Computed values

| crystal | symmetry | system | theory | remark | result |
|---|---|---|---|---|---|
| Ti$_2$Co$_3$Ni$_2$Al$_3$ | P4mm, no. 99 | - | r2SCAN | doubtful | reflectivity at 589 nm 44.14 %; optical constant n at 589 nm 3.227; absorption index k at 589 nm 2.289; optical constant n at 193 nm 1.669; absorption index k at 193 nm 2.247 |
| Mg$_2$ScWO$_6$ | R3, no. 146 | ordering with R3 symmetry, 100% of pairs unlike | r2SCAN | - | a-axis length 5.183 angstrom; lattice parameter c 14.06 angstrom; density 5.687 g/cm3; average nearest-neighbor distance 1.995 angstrom |